[r²SCAN] Cl at the Σ13 (510)[001] symmetric tilt grain boundary in bcc Mo, substituting on the most open Mo site, one solute atom per 0.76 nm² (remark: this method missed its lab check; the solute relaxes over 1 Å off that site): dopant or impurity segregation energy, bulk Mo substitutional site as zero (negative if trapped) = -1.66 eV